ordered Sc0.5In0.5N (R-3m), +1.2% biaxial strain in the (0001) plane by PET-OMat-S (machine-learned potential) => strain energy 4.332 meV per atom, mean in-plane stress σ∥ (positive = tensile) 4.684 GPa
α-quartz SiO2, +1% biaxial strain in the (0001) plane by BKS (force field) => strain energy 0.729 meV per atom, mean in-plane stress σ∥ (positive = tensile) 0.908 GPa
Hf4SnGeSi2O16 (P-4m2), +1.6% uniaxial strain along [001] by PBEsol => strain energy 2.748 meV per atom, axial stress under uniaxial loading (tensile positive) 4.857 GPa
LiCuBi2S6 (R3), +2.4% biaxial strain in the (0001) plane, other dimensions held by MACE-MPA-0 (machine-learned potential) => strain energy 8.992 meV per atom, mean in-plane stress σ∥ (positive = tensile) 2.587 GPa
ordered AlP0.5Sb0.5 (R3m), -1.6% biaxial strain in the (0001) plane by PBEsol => strain energy 5.584 meV per atom, mean in-plane stress σ∥ (positive = tensile) -2.311 GPa
Sc2AlN3 (P-3m1), +3% uniaxial strain along [1-100], other dimensions held by PBEsol => strain energy 11.94 meV per atom, axial stress under uniaxial loading (tensile positive) 12.39 GPa
antiferrodistortive SrTiO3, +1.5% biaxial strain in the (001) plane, other dimensions held by PBEsol => strain energy 6.125 meV per atom, mean in-plane stress σ∥ (positive = tensile) 5.789 GPa
Mo4SeTe7 (P3m1), +1.5% biaxial strain in the (0001) plane, other dimensions held by rev-vdW-DF2 (remark: doubtful) => strain energy 5.222 meV per atom
PtSSe, nanosheet, -1% biaxial strain in its plane by PET-OMat-S (machine-learned potential) => strain energy 2.347 meV per atom, avg. in-plane σ2D (tension > 0) -0.981 N/m
PtPd2NiSi4 (P4mm), -2.4% biaxial strain in the (001) plane by PBEsol => strain energy 15.11 meV per atom, mean in-plane stress σ∥ (positive = tensile) -7.494 GPa
SnSi2CGe2 (P3m1), +2% biaxial strain in the (0001) plane, other dimensions held by r²SCAN => strain energy 11.07 meV per atom, mean in-plane stress σ∥ (positive = tensile) 4.346 GPa
KNaGeF6 (F-43m), -1.5% biaxial strain in the (001) plane, other dimensions held by PBEsol => strain energy 2.850 meV per atom, mean in-plane stress σ∥ (positive = tensile) -1.549 GPa
In3GaTeSe3 (P3m1), +2% uniaxial strain along [11-20] by MACE-MPA-0+D3(BJ) (machine-learned potential) => strain energy 1.987 meV per atom, axial stress under uniaxial loading (tensile positive) 1.047 GPa
GeBi2Sb2Te7 (P-3m1), -3.6% biaxial strain in the (0001) plane by rev-vdW-DF2 => strain energy 20.00 meV per atom, mean in-plane stress σ∥ (positive = tensile) -2.763 GPa
ordered GaAs0.875P0.125 (P3m1), -2.4% biaxial strain in the (0001) plane by PET-MAD-S 1.6+D3(BJ) (machine-learned potential) => strain energy 13.60 meV per atom, mean in-plane stress σ∥ (positive = tensile) -4.332 GPa
ZrGeSi4N8 (Pm), -3.6% biaxial strain in the (001) plane by MACE-MPA-0 (machine-learned potential) => strain energy 31.04 meV per atom, mean in-plane stress σ∥ (positive = tensile) -12.12 GPa